Simulation summary

Task: estimate the HSE06 result for N on As's site next to Sn on Ga's site in zinc-blende GaAs (space group F-43m) (charge 0, spin 1/2, about C3v symmetry, nucleus: As with 4 Ga at 2.46 Å, 8.27 Å from the atom with the most spin, mean of 3 alike) (remark: the isotropic part lacks core polarization; in a test radical the isotropic part was over 25% off the all-electron value).
Answer: isotropic ⁷⁵As hyperfine coupling a 55.5 MHz and axial ⁷⁵As hyperfine coupling b (A∥ = a + 2b) 4.93 MHz

Task: estimate the r2SCAN on HSE06 geometries result for arsenic on a lattice site adjacent to magnesium on a lattice site in C (space group Fd-3m) (charge 0, spin 1/2, about C3v symmetry, nucleus: As with 3 C at 1.83 to 1.84 Å and 1 Mg at 2.19 Å, part of the defect and with the most spin) (remark: the isotropic part lacks core polarization; in a test radical the isotropic part was over 25% off the all-electron value).
Answer: isotropic ⁷⁵As hyperfine coupling a 2386 MHz and axial ⁷⁵As hyperfine coupling b (A∥ = a + 2b) 99.1 MHz